Simulation summary

With r²SCAN+rVV10, we obtain for the Wulff shape of wurtzite (P63mc) ZnO (with water at a chemical potential of -1.5 eV from a free molecule's energy at 0 K, built from the faces (0001), (10-10), (11-20)) (remark: not checked against measurements) an area share of the (10-10) faces of 44 %, an area share of the (0001) faces of 34 % and an area share of the (11-20) faces of 22 %.